Computed values

| compound | symmetry | case | functional | remark | IP [eV] |
|---|---|---|---|---|---|
| CuAl₂Se₃I(010) | #8 | 7.8 Å film | rev-vdW-DF2 | - | 5.17 |
| CaSb2F12 | - | neutral F vacancy (site 5 of 6) in a sheet, 30-atom cell | r2SCAN | doubtful | 8.16 |
| Ba₄SbTe₂Cl(100) | #139 | 10.3 Å film | HSE06 | - | 3.47 |
| Cd₃Hg₂S₃Se₂(100) | #5 | 14.1 Å film | HSE06 | - | 6.46 |